DFT results

1. CH2NCCH adsorbed on Al/Cu-terminated θ-CuAl2(101): detailed balance with unit sticking on r2SCAN+rVV10//rev-vdW-DF2 (remark: the same calculation in rev-vdW-DF2 missed its lab check on binding energies) log10 of the desorption rate constant in s⁻¹ (200 °C) -12.6, log10 of the desorption rate constant in s⁻¹ (300 °C) -7.1, log10 of the desorption rate constant in s⁻¹ (400 °C) -3.4
2. amorphous In-Ga-Zn oxide (In:Ga:Zn = 3:1:1), In atom (bonded to 5 O; 3.64 Å from the defect) at an O vacancy with one H 3.6 Å away (charge -1; as H on metal; the missing O was bonded to 2 In and 1 Zn; the metals nearest to the vacant site are In at 1.6 Å, In at 2.1 Å, In at 2.2 Å, Zn at 2.6 Å and Zn at 3.1 Å): r²SCAN (remark: not checked against measurements; a learned potential made the glass; it may ionize in a larger cell; metals trap two of the electrons, and in HSE06 such forms are almost never as stable as charge +1; without the cell's charged background, about 0.2 eV higher per unit of positive charge; with the core hole its sign may differ) initial-state In 1s binding-energy shift (relative to its element's mean in the defect-free film) -0.20 eV, initial-state In 1s binding-energy shift (relative to the same atom without the defect) -0.02 eV